{"formula": "calcite-type FeBO₃", "sg": "No. 167", "case": "Oᵢ[0] center, 40-atom cell", "xc": "mTASK", "total magnetization of the cell [μ_B]": 0.000, "highest spin magnetic moment among all atomic sites [μ_B]": 4.318}
{"formula": "MgS₂O₇", "sg": "No. 2", "case": "vanadium substituting for S (4-fold site), 1 in 8", "xc": "PBEsol", "total magnetization of the cell [μ_B]": 1, "highest spin magnetic moment among all atomic sites [μ_B]": 0.284}
{"formula": "Ba₂LaTaO₆", "sg": "No. 148", "case": "Ca_Ta center, 1 in 4", "xc": "PBEsol+SOC", "remark": "doubtful: the moment doesn't fit the electron count, so bands are partly filled on this k-mesh", "total magnetization of the cell [μ_B]": 2.872, "highest spin magnetic moment among all atomic sites [μ_B]": 0.327, "max. abs. orbital moment on a single atom [μ_B]": 0.012}
{"formula": "Ca₂NH", "sg": "No. 227", "case": "V_N[0] center, 32-atom cell", "xc": "TASK", "total magnetization of the cell [μ_B]": 1, "highest spin magnetic moment among all atomic sites [μ_B]": 0.028}
{"formula": "CoAsO₄", "sg": "No. 30", "case": "V_Co[0] center, 48-atom cell", "xc": "PBEsol", "total magnetization of the cell [μ_B]": 3, "highest spin magnetic moment among all atomic sites [μ_B]": 0.361}
{"formula": "CuCoSnS4", "sg": "Imma", "case": "Sb substituting for Co, 1 in 4", "xc": "BEEF-vdW", "remark": "doubtful: the moment doesn't fit the electron count, so bands are partly filled on this k-mesh", "total magnetization of the cell [μ_B]": 1.277, "highest spin magnetic moment among all atomic sites [μ_B]": 0.590}
{"formula": "Mg₃CdZn₄O₈", "sg": "No. 5", "case": "Ni_Zn center (site 1 of 3), 1 in 8", "xc": "rev-vdW-DF2", "total magnetization of the cell [μ_B]": 2, "highest spin magnetic moment among all atomic sites [μ_B]": 1.536}
{"formula": "ScGe₂TaO₈", "sg": "No. 82", "case": "Ta_Ge[0] center (site 1 of 2), 24-atom cell", "xc": "PBEsol", "total magnetization of the cell [μ_B]": 1, "highest spin magnetic moment among all atomic sites [μ_B]": 0.181}
{"formula": "ZrPtS₃Se", "sg": "No. 156", "case": "Cl_S center (site 3 of 3), 1 in 12", "xc": "rev-vdW-DF2", "remark": "doubtful", "total magnetization of the cell [μ_B]": 0.328, "highest spin magnetic moment among all atomic sites [μ_B]": 0.052}
{"formula": "Ba2MgIrO6", "sg": "Fm-3m", "case": "Li substituting for Mg, 1 in 4", "xc": "r2SCAN", "remark": "not the ground state; doubtful: the cells may be in different spin or electronic states, so their differences needn't come from the stated change", "total magnetization of the cell [μ_B]": 8.266}
{"formula": "H₃GaNF₃", "sg": "No. 5", "case": "Zn_Ga center, 1 in 6", "xc": "r2SCAN", "total magnetization of the cell [μ_B]": 1, "highest spin magnetic moment among all atomic sites [μ_B]": 0.206}
{"formula": "GeSe₂", "sg": "No. 12", "case": "I_Se center, 1 in 24", "xc": "TM", "remark": "doubtful: the moment doesn't fit the electron count, so bands are partly filled on this k-mesh", "total magnetization of the cell [μ_B]": 0.748, "highest spin magnetic moment among all atomic sites [μ_B]": 0.085}
{"formula": "CoFeNiO4", "sg": "Imma", "case": "neutral O vacancy (next to 2 Co, 1 Fe and 1 Ni), 28-atom cell", "xc": "r2SCAN+rVV10", "remark": "doubtful: the moment doesn't fit the electron count, so bands are partly filled on this k-mesh", "total magnetization of the cell [μ_B]": 35.2, "highest spin magnetic moment among all atomic sites [μ_B]": 3.792}
{"formula": "BaAl₂Ti₂O₈", "sg": "No. 147", "case": "V_Ti[0] center, 26-atom cell", "xc": "r2SCAN+D3(BJ)", "total magnetization of the cell [μ_B]": 4, "highest spin magnetic moment among all atomic sites [μ_B]": 0.860}
{"formula": "Na₂MoF₆", "sg": "No. 162", "case": "Fᵢ[0] center, 27-atom cell", "xc": "r2SCAN", "total magnetization of the cell [μ_B]": 5, "highest spin magnetic moment among all atomic sites [μ_B]": 1.217}
{"formula": "PdSnSe₃", "sg": "No. 12", "case": "Ga_Pd center, 1 in 6", "xc": "rVV10", "remark": "doubtful", "total magnetization of the cell [μ_B]": 0.208, "highest spin magnetic moment among all atomic sites [μ_B]": 0.035}
{"formula": "Zn₂Cr₃GaSe₈", "sg": "No. 166", "case": "Gaᵢ[0] center, 28-atom cell", "xc": "vdW-DF2", "remark": "not the ground state; doubtful: the moment doesn't fit the electron count, so bands are partly filled on this k-mesh", "total magnetization of the cell [μ_B]": 16.82, "highest spin magnetic moment among all atomic sites [μ_B]": 2.781}
{"formula": "Y₂Sc₂GaN₅", "sg": "No. 160", "case": "V_Y[0] center (site 2 of 2), 30-atom cell", "xc": "r2SCAN+D3(BJ)", "remark": "doubtful: the moment doesn't fit the electron count, so bands are partly filled on this k-mesh", "total magnetization of the cell [μ_B]": 2.32, "highest spin magnetic moment among all atomic sites [μ_B]": 0.344}
{"formula": "Cd₂STe", "sg": "No. 8", "case": "V_Cd[0] center (site 2 of 4), 32-atom cell", "xc": "optPBE-vdW", "remark": "doubtful", "total magnetization of the cell [μ_B]": 0.179, "highest spin magnetic moment among all atomic sites [μ_B]": 0.026}
{"formula": "CsSnF3", "sg": "Pnma", "case": "neutral F vacancy (site 1 of 3), 40-atom cell", "xc": "PBEsol", "remark": "doubtful: the moment doesn't fit the electron count, so bands are partly filled on this k-mesh", "total magnetization of the cell [μ_B]": 0.556, "highest spin magnetic moment among all atomic sites [μ_B]": 0.026}
{"formula": "Ba3W2O9", "sg": "R-3c", "case": "Ga substituting for W, 1 in 4", "xc": "PBEsol", "total magnetization of the cell [μ_B]": 3, "highest spin magnetic moment among all atomic sites [μ_B]": 0.484}
{"formula": "monoclinic As₂Se₃", "sg": "No. 14", "case": "Sb_Se center (site 2 of 3), 1 in 24", "xc": "r2SCAN+rVV10", "total magnetization of the cell [μ_B]": 1, "highest spin magnetic moment among all atomic sites [μ_B]": 0.337}
{"formula": "monoclinic Cu₂SiS₃", "case": "Mo_Si center, 1 in 6", "xc": "r2SCAN+D3(BJ)-ATM", "total magnetization of the cell [μ_B]": 2, "highest spin magnetic moment among all atomic sites [μ_B]": 1.180}
{"formula": "InVO₄-V", "case": "Br_O center (2-fold site), 1 in 16", "xc": "MS-PBEl", "total magnetization of the cell [μ_B]": 0.999, "highest spin magnetic moment among all atomic sites [μ_B]": 0.949}
{"formula": "SnZnS₂", "case": "In_Zn center in a sheet, 1 in 8", "xc": "GAM", "total magnetization of the cell [μ_B]": 1, "highest spin magnetic moment among all atomic sites [μ_B]": 0.178}
{"formula": "In₆GaAlP₈", "sg": "No. 160", "case": "V_P[0] center (site 4 of 8), 48-atom cell", "xc": "r2SCAN", "remark": "doubtful: the moment doesn't fit the electron count, so bands are partly filled on this k-mesh", "total magnetization of the cell [μ_B]": 0.875, "highest spin magnetic moment among all atomic sites [μ_B]": 0.119}
{"formula": "MgRhF6", "sg": "R-3", "case": "Bi substituting for Rh, 1 in 4", "xc": "r2SCAN", "remark": "doubtful", "total magnetization of the cell [μ_B]": 2}
{"formula": "Ga₃AlSe₄", "sg": "No. 156", "case": "As_Se center (site 5 of 8), 1 in 24", "xc": "rVV10", "remark": "doubtful", "total magnetization of the cell [μ_B]": 0.112, "highest spin magnetic moment among all atomic sites [μ_B]": 0.026}
{"formula": "thortveitite-type Sc₂Ge₂O₇", "case": "Li_Ge center, 12.5% Li", "xc": "PBEsol", "remark": "doubtful: the cell isn't fully relaxed", "total magnetization of the cell [μ_B]": 3, "highest spin magnetic moment among all atomic sites [μ_B]": 0.561}
{"formula": "La₃Mn₂Sb₃O₁₄", "sg": "No. 166", "case": "Ge_Sb center, 1 in 6", "xc": "PBEsol", "total magnetization of the cell [μ_B]": 18.96, "highest spin magnetic moment among all atomic sites [μ_B]": 4.084}
{"formula": "CaSiN₂", "sg": "No. 122", "case": "Sb_Si center, 1 in 16", "xc": "r2SCAN+D3(BJ)-ATM", "total magnetization of the cell [μ_B]": 1, "highest spin magnetic moment among all atomic sites [μ_B]": 0.114}
{"formula": "ZrGe2N4", "sg": "R3m", "case": "In substituting for Ge (3-fold site), 1 in 8", "xc": "TPSS", "total magnetization of the cell [μ_B]": 0.973, "highest spin magnetic moment among all atomic sites [μ_B]": 0.082}